Simulation summary

1. Ir [Fm-3m, no. 225], cleavage through a sheet of Os on Ir sites in the (111) plane, Os at the cleaved surface after relaxation, Os areal density 3.91 nm⁻², i.e. 1 per 4 in-plane primitive cells, uncharged cell, interlayer spacing 2.22 Å at the cut: r2SCAN vacuum work function (of the face with Os) 5.51 eV
2. Ni(223) surface [Fm-3m, no. 225], stepped surface with (111) terraces, unreconstructed: RPBE on rescaled PBEsol geometries (remark: not checked against measurements) vacuum work function 4.65 eV; vs measured: Ni (Fm-3m): work function = 5.04 eV
3. TiN [Fm-3m], (335) surface, unreconstructed, vicinal to Ti-ended (111), lowest-energy edge termination in PBEsol at midway chemical potentials, whose least coordinated atom is N with 3 neighbours, with 1.3 more N atoms per period than the crystal and its terraces would have: r2SCAN+rVV10 on rescaled PBEsol geometries (remark: not checked against measurements; run without spin, though a magnetic state lies lower) vacuum work function 4.38 eV; vs measured: TiN (Fm-3m): work function = 3.74 eV (approximate value)
4. Mg(11-20) surface [P63/mmc, no. 194], slab: 15.9 Å, cut: stepped, 2D cell: 5.14 Å × 10.99 Å: r2SCAN vacuum work function 3.59 eV; vs measured: Mg (phase not stated): work function = 3.66 eV (polycrystal, not well substantiated, photoelectric)
5. Rh [Fm-3m, no. 225], cleavage through a sheet of Sb on Rh sites in the (111) plane, Sb at the cleaved surface after relaxation, Sb areal density 4.0 nm⁻², i.e. 1 per 4 in-plane primitive cells, uncharged cell, interlayer spacing 2.19 Å at the cut: r2SCAN vacuum work function (of the face with Sb) 4.72 eV
6. Cu [Fm-3m, no. 225], cleavage through a sheet of interstitial N in the (100) plane, N at the cleaved surface after relaxation, N areal density 3.92 nm⁻², i.e. 1 per 4 in-plane primitive cells, uncharged cell, interlayer spacing 1.79 Å at the cut: r2SCAN vacuum work function (of the face with N) 4.92 eV
7. Fe [Im-3m], cleavage through a sheet of As on Fe sites in the (100) plane, 3.22 As per nm² or 1 per 4 primitive cells of the plane, neutral cell, cut between atomic planes 1.39 Å apart, with As on the relaxed surface after cleaving: PBEsol vacuum work function (of the face with As) 3.94 eV
8. Pt(301) surface [Fm-3m, no. 225], stepped surface with (100) terraces, unreconstructed: RPBE on rescaled PBEsol geometries (remark: not checked against measurements) vacuum work function 5.28 eV; vs measured: Pt (Fm-3m): work function = 5.4 eV (approximate)
9. CoSi2 [Fm-3m, no. 225], cleavage through a sheet of Cu on Co sites in the (111) plane, fluorite prototype, 2.05 Cu/nm² or 1 per 4 primitive cells in the plane, uncharged cell, cleavage between planes with d = 1.53 Å, Si outermost on both fracture surfaces, Cu on the surface once the cleaved slab is relaxed: r2SCAN vacuum work function (of the face with Cu) 5.06 eV